| formula | symmetry | method | Kurtz–Perry effective second-harmonic generation coefficient d<sub>KP</sub> [pm/V] | maximum SHG coefficient d for parallel pump and harmonic polarizations [pm/V] | Miller's ratio [pm/V] |
|---|---|---|---|---|---|
| BaAgAuF6 (barium silver gold fluoride) | C2, no. 5 | r2SCAN meta-GGA | 4.77 | 7.72 | 0.158 |
| triclinic Al<sub>2</sub>CaSi<sub>6</sub>O<sub>16</sub> | P1 | r2SCAN meta-GGA | 0.16 | 0.32 | 0.072 |
| tetragonal Ag$_2$BeGeSe$_4$ | I$\bar{4}$ | r2SCAN meta-GGA | 68.7 | 93.9 | 0.197 |
| rhombohedral BSeF | R3m | r2SCAN meta-GGA | 2.88 | 3.48 | 0.070 |
| CaLa2B10O19 | C2 | r2SCAN meta-GGA | 0.83 | 1.30 | 0.110 |
| orthorhombic AlGaSe<sub>3</sub> | Cmc2<sub>1</sub> | r2SCAN meta-GGA | 5.35 | 11.9 | 0.027 |
| Zn2GaSbO6 | R3 | r2SCAN meta-GGA | 1.28 | 1.85 | 0.037 |
| monoclinic Ba<sub>3</sub>B<sub>6</sub>O<sub>13</sub>H<sub>2</sub> | Pc | r2SCAN meta-GGA | 0.41 | 0.76 | 0.067 |
| rhombohedral LaAl<sub>3</sub>B<sub>4</sub>O<sub>12</sub> | R32 | r2SCAN meta-GGA | 1.16 | 1.68 | 0.115 |
| tetragonal Nb<sub>9</sub>O<sub>25</sub>P | I-4 | r2SCAN meta-GGA | 0.74 | 1.01 | 0.012 |
| monoclinic GaPO<sub>2</sub>S<sub>2</sub> | C2 | r2SCAN meta-GGA | 4.21 | 5.88 | 0.223 |